DFT results

Q: What does PBEsol give for Li2SrCdP2 (Pmc21)?
A: The density is 3.87 g/cm³.

Task: estimate the r²SCAN+U result for CrF6GaV (R3).
Answer: magnetic moment 0.00 μB/atom

Q: What does r²SCAN+U give for Cl5I2MoZr (P2/c)?
A: The largest atomic moment is 2.14 μB, the magnetisation is 0.00 T and the lead of parallel spins over the best other order is -126 meV per magnetic atom.

Task: estimate the HSE06+D3 result for CuHgITe (Pmma).
Answer: calculated least direct gap 2.02 eV, density 7.15 g/cm³ and energy above competing phases 38 meV/atom

Task: estimate the HSE06 result for BaCu2SiS4 (I222).
Answer: calculated least direct gap 2.08 eV

Q: What does r2SCAN give for Cu4Mn7O16 (Pm)?
A: The magnetic moment is 0.00 μB/atom.

Task: estimate the PBE+U result for F8FeV (P21).
Answer: density 2.73 g/cm³

Task: estimate the r²SCAN+U result for SrNdFeO4 (I4mm).
Answer: volume 13.3 Å³/atom